Simulation summary

compound & system & theory & remark & ¹⁷O quadrupole coupling constant (C_Q) [MHz] \\
\hline
low-density amorphous InGaZnO$_{4}$ (4.75 g/cm³) & O atom (bonded to 2 In and 1 Zn; 3.29 Å from the defect) at an O vacancy holding two H (charge 0; as two H on metals; the missing O was bonded to 2 In, 1 Ga and 1 Zn; nearest metals Zn at 2.0 Å, Ga at 2.4 Å, In at 2.5 Å, In at 2.5 Å and Ga at 3.3 Å) & LAK on r2SCAN geometries & such values missed their lab check; a learned potential made the glass & 4.55 \\